{"formula": "HgAg2GeTe3S(101)", "sg": "No. 1", "xc": "DFT-r2SCAN", "remark": "perhaps lowered by a distortion", "specific surface energy [J m-2]": 0.22}
{"formula": "Hf2GaN", "sg": "P63/mmc", "case": "(10-11) surface", "xc": "DFT-r2SCAN", "specific surface energy [J m-2]": 1.79}
{"formula": "Fe4Ho3Ge4(013)", "sg": "No. 71", "xc": "DFT-r2SCAN", "specific surface energy [J m-2]": 1.48}
{"formula": "CuInSnS4", "sg": "Imma", "case": "(103) surface", "xc": "DFT-r2SCAN", "specific surface energy [J m-2]": 0.53}
{"formula": "ordered Ga0.75Al0.25P(311)", "sg": "No. 215", "xc": "DFT-r2SCAN", "specific surface energy [J m-2]": 1.19}
{"formula": "SnSr3N3(01-12)", "sg": "No. 148", "xc": "DFT-r2SCAN", "specific surface energy [J m-2]": 0.73}
{"formula": "FeMn3(100)", "sg": "No. 123", "xc": "DFT-r2SCAN", "specific surface energy [J m-2]": 2.12}
{"formula": "OsSbTe(11-1)", "sg": "No. 14", "xc": "r2SCAN+rVV10", "specific surface energy [J m-2]": 1.48}
{"formula": "cementite (Fe3C)", "sg": "Pnma", "case": "(201) surface", "xc": "DFT-r2SCAN", "specific surface energy [J m-2]": 2.35}
{"formula": "Cu2La3(107)", "sg": "No. 139", "xc": "DFT-r2SCAN", "specific surface energy [J m-2]": 0.81}
{"formula": "Zn3Hf2O7", "sg": "Cmc21", "case": "(100) surface", "xc": "DFT-r2SCAN", "specific surface energy [J m-2]": 1.14}
{"formula": "Cd2Hg(111)", "sg": "No. 139", "xc": "DFT-r2SCAN", "specific surface energy [J m-2]": 0.47}
{"formula": "AlSc3(11-20)", "sg": "No. 194", "xc": "DFT-r2SCAN", "specific surface energy [J m-2]": 1.47}
{"formula": "AuSc3O(110)", "sg": "No. 140", "xc": "DFT-r2SCAN", "specific surface energy [J m-2]": 1.59}
{"formula": "Ti(CO3)2", "sg": "P21/c", "case": "(011) surface", "xc": "DFT-r2SCAN", "specific surface energy [J m-2]": 0.60}
{"formula": "Fe6TcSi(010)", "sg": "No. 65", "xc": "DFT-r2SCAN", "specific surface energy [J m-2]": 2.40}
{"formula": "cubic strontium titanate(110)", "sg": "No. 221", "xc": "r2SCAN+rVV10", "remark": "may be polar", "specific surface energy [J m-2]": 3.95}
{"formula": "ordered Mg0.2Zn0.8Se(210)", "sg": "No. 82", "xc": "r2SCAN+rVV10", "specific surface energy [J m-2]": 0.56}
{"formula": "chalcopyrite CaGeN2(110)", "xc": "r2SCAN+rVV10", "specific surface energy [J m-2]": 1.66}
{"formula": "GaHf4C2(011)", "sg": "No. 63", "xc": "DFT-r2SCAN", "specific surface energy [J m-2]": 2.32}
{"formula": "Hg3Li(30-31)", "sg": "No. 194", "xc": "DFT-r2SCAN", "specific surface energy [J m-2]": 0.38}
{"formula": "NbTaO5(201)", "sg": "No. 62", "xc": "DFT-r2SCAN", "remark": "may be polar", "specific surface energy [J m-2]": 1.33}
{"formula": "V3AlO9(111)", "sg": "No. 15", "xc": "r2SCAN+rVV10", "remark": "perhaps lowered by a distortion", "specific surface energy [J m-2]": 0.77}
{"formula": "CuLiO(001)", "sg": "No. 139", "xc": "r2SCAN+U", "specific surface energy [J m-2]": 0.57}